Simulation summary

a-SiO₂ (4.1 OH/nm²), band of the torsion of OH bonded to Si (mixed with the rock of CH3 bonded to N; the higher in wavenumber of 2 such; one mode per cell) at the reacting site after the step O-H* + SiMe3(NMe2) → O-SiMe2(NMe2)* + CH4, 1.5 nm² surface cell by r²SCAN+rVV10 (remark: such values missed their lab check in r2SCAN+rVV10; one small patch, and a learned potential made the glass; noisy force constants; the product may have lower forms) → harmonic wavenumber 1083 cm-1, harmonic wavenumber with D in place of H 770 cm-1
Si(110), with one H on each top Si atom, band of the bend of SiH bonded to three Si (4 modes per cell) at the reacting site after the step Si-H* + SiMe3(NMe2) → Si-SiMe3* + HNMe2, 1.3 nm² cell by rev-vdW-DF2 (remark: the product may have lower forms) → harmonic wavenumber (intensity-weighted mean) 605 cm-1
β-Si₃N₄, defect pair of a carbon substitutional on silicon and an interstitial hydrogen atom, charge +1, C1 symmetry, local vibrational mode: the highest of 5, mainly a stretch of N-H by HSE06 at r²SCAN's lattice → harmonic wavenumber 3639 cm-1